{"compound": "CsKPtCl3Br3", "space_group": "R3m", "system": "(11-20) surface plane, 7.5 Å thick layer", "method": "r²SCAN+D3(BJ)-ATM", "EA [eV]": 4.8}
{"compound": "LiOH", "space_group": "P4/nmm", "system": "sheet, 2 layers", "method": "HSE06@PBE", "calculated band gap Eg [eV]": 5.6}